{"compound": "electron-impact cracking of FeOF2 gas to FeF2⁺ + O + 2e⁻", "method": "CCSD(T)//ωB97X-D3(BJ)", "remark": "not checked against measurements; some of this molecule's thresholds have a large triples correction", "thermochemical threshold energy at 0 K [eV]": 13.11}
{"compound": "the gas-phase dissociative ionization e⁻ + SnMeCl2 → SnCl2 + CH3⁺ + 2 e⁻", "method": "ωB97M-V//ωB97X-D3(BJ)", "remark": "not checked against measurements", "thermochemical threshold energy at 0 K [eV]": 10.71}
{"compound": "gas-phase ion-pair formation e⁻ + MoO2(NEt2) → MoO2⁻ + NEt2⁺ (rearranged) + e⁻", "method": "r²SCAN-D4//ωB97X-D3(BJ)", "remark": "not checked against measurements", "thermochemical threshold energy at 0 K [eV]": 7.07}
{"compound": "electron-impact cracking of MoCl(CO)2 gas to Mo(CO)2⁺ + Cl + 2e⁻", "method": "CCSD(T)//ωB97X-D3(BJ)", "remark": "not checked against measurements; a large triples correction; a ground state's spin is unsure", "thermochemical threshold energy at 0 K [eV]": 11.11}
{"compound": "gas-phase dissociative ionization e⁻ + HfI(NMe2)2 → HfI(NMe2)⁺ + NMe2 + 2 e⁻", "method": "r²SCAN-D4//ωB97X-D3(BJ)", "remark": "not checked against measurements", "thermochemical threshold energy at 0 K [eV]": 10.30}
{"compound": "dissociative electron attachment to gas-phase CF2BrI yielding CFBrI⁻ + F", "method": "PBE0-D3(BJ)//ωB97X-D3(BJ)", "remark": "not checked against measurements", "thermochemical threshold energy at 0 K [eV]": 2.36}
{"compound": "gas-phase dissociative ionization e⁻ + Nb(NtBu)(OH) → Nb(OH) + NtBu⁺ (rearranged) + 2 e⁻", "method": "PBE0-D3(BJ)//ωB97X-D3(BJ)", "remark": "not checked against measurements; a ground state's spin is unsure", "thermochemical threshold energy at 0 K [eV]": 11.07}
{"compound": "gas-phase dissociative electron attachment e⁻ + ZnCl(OMe) → ZnCl⁻ + OCH3", "method": "PBE0-D3(BJ)//ωB97X-D3(BJ)", "remark": "not checked against measurements", "thermochemical threshold energy at 0 K [eV]": 1.19}